Computed values

Sc₄C₂As [Cmcm] by DFT (r2SCAN) => fractional change in magnetic moment per fractional change in volume 0.25, K 121 GPa
Ti₃Ir₂Ge₃ [P6̄2m] by DFT (r2SCAN) => fractional change in magnetic moment per fractional change in volume 3.56, K 162 GPa
Fe₄AgAl₅ [P4/mmm] by DFT (r2SCAN) => fractional change in magnetic moment per fractional change in volume 2.04, K 116 GPa
PtAlCrO₆ [P4₂nm] by DFT (r2SCAN) => fractional change in magnetic moment per fractional change in volume 1.62, K 248 GPa
HfNb₂Fe [Cmcm] by DFT (r2SCAN) => fractional change in magnetic moment per fractional change in volume 5.45, K 153 GPa
Ti6VAl5 [P2/m] by DFT (r2SCAN) => fractional change in magnetic moment per fractional change in volume 2.21, K 114 GPa
ErFe₂Ge₂ [I4/mmm] by DFT (r2SCAN) (remark: 4f moments left out) => fractional change in magnetic moment per fractional change in volume 0.56, K 119 GPa
CoGaSn [I4/mmm] by DFT (r2SCAN) => fractional change in magnetic moment per fractional change in volume 7.55, K 105 GPa
ErCoSn [Pnma] by DFT (r2SCAN) (remark: 4f moments left out) => fractional change in magnetic moment per fractional change in volume 1.31, K 78.6 GPa
Nb₄FeCo [I422] by DFT (r2SCAN) => fractional change in magnetic moment per fractional change in volume 3.32, K 180 GPa
CuAl₂Cr₃S₈ [R3m] by DFT (r2SCAN) => fractional change in magnetic moment per fractional change in volume 0.41, K 98.2 GPa
CrFeRh₂ [I4/mmm] by DFT (r2SCAN) => fractional change in magnetic moment per fractional change in volume 0.83, K 205 GPa